First-principles data

| crystal | symmetry | method | result |
|---|---|---|---|
| Ta3S2 (tantalum sulfide) | Aem2 | r²SCAN | density 11.00 g/cm³; energy above competing phases -50 meV/atom; cohesive energy 6.84 eV/atom; states at Fermi level 0.07 per eV per atom |
| HgIF | P-6m2 | HSE | density 6.92 g/cm³; energy above competing phases 253 meV/atom |